HSE06 + transition-state theory with a kT/h prefactor run on C_2O≡Si• center near the SiO2/3C-SiC(001) interface, 0.8 Å into the 3C-SiC from interface 1, total charge 0, reaction: Si• + H2 → Si-H + H (remark: one path at one site in one model; may include a change elsewhere in the stack; the reactants have a lower arrangement; this method missed its lab check) finished: common logarithm of the forward rate coefficient in s⁻¹, with zero-point correction, at 125 °C = 6.0, common logarithm of the forward rate coefficient in s⁻¹, with zero-point correction, at 400 °C = 9.1